Within r²SCAN shifted to the HSE06 gap, Gd2ZnS2O14Te2 (space group P-1, No. 2) is found to have a direct-transition absorption onset at α = 1 × 10⁴ cm⁻¹ of 5.97 eV, a computed absorption onset relative to the band gap of 0.19 eV, a direct-transition absorption onset at α = 10 × 10⁴ cm⁻¹ of 6.45 eV, an α at 589 nm (direct transitions only) of 0.00 per μm and a theoretical maximum power conversion efficiency of a 0.5 μm thick solar cell from direct absorption of 0.0 %.
the Ni-Al compound NiAl5 (space group I4/mcm, No. 140) was studied in r2SCAN, where its formation energy per atom equals -0.25 eV atom⁻¹.